According to LDA, the (110) face of tetragonal MgInSnBi [P4mm, no. 99] (slab thickness = 9.7 Å) (remark: doubtful: the cells may differ in a second way, such as a distortion that only some of them made, so their differences needn't come from the stated change) has a workfunction of 4.35 eV.

At the HSE06 level, P substituting for As in Sr2Ru2As2N [C2/m] (1 in 8) shows a near-Fermi-level density of states (DOS, window half-width ≈ 0.4 eV) of 0.382 states/eV per atom.

At the PBEsol level, Pt_{Pd} in cubic Ti6PdAu [Pm-3, no. 200] (1/4 substitution) shows a near-Fermi-level density of states (DOS, window half-width ≈ 0.4 eV) of 1.185 states/eV per atom.

According to rev-vdW-DF2, a free-standing 2D crystal of monoclinic B2NAs [C2, no. 5] (1 monolayer) has an electron affinity (EA) of 4.17 eV.

At the vdW-DF2 level, v_{Pd}⁰ in tetragonal VPt2Pd [P4/mmm, no. 123] (32-site supercell, all Δμ = 0 relative to the elemental phases) (remark: doubtful: it includes the strain energy of another functional's geometry) shows a formation energy E_f of -0.09 eV.

At the PBEsol level, Cd substituting for Pd in Pd2B [Pnnm] (1 in 16) shows a ΔE_sub of 1.32 eV.

According to PBEsol, a neutral Cu vacancy in Pd7Cu2 [P-31m] (27-atom cell, Pd-rich) has a formation energy E_f of 1.43 eV.

According to HSE06, the (10-10) face of hexagonal ScAu5 [P-62m, no. 189] (slab thickness = 17.3 Å) (remark: doubtful: it includes the strain energy of another functional's geometry) has a specific surface energy of 1.02 J m⁻².

According to SevenNet-l3i5+D3(BJ) (machine-learned potential), monoclinic Ca4H3F5 [Pm, no. 6] has a bulk modulus B0 of 74 GPa.

According to PET-OMat-S (machine-learned potential), CuFeCoGe2 [Pmma] has a bulk modulus B0 of 149 GPa.

According to v2-sregTM, the (110) face of tetragonal HfCu2 [I4/mmm, no. 139] (slab thickness = 6.9 Å) has a near-Fermi-level density of states (DOS, window half-width ≈ 0.2 eV) of 0.505 states/eV per atom.

According to r2SCAN, Si_{In} in hexagonal Zr2InN [P63/mmc, no. 194] (1/8 substitution) has a length of lattice vector a of 3.282 Å, a c-axis lattice parameter of 14.77 Å, an average bond length at the dopant site (12 nearest neighbors) of 3.152 Å and a volume change per atom of -1.459 %.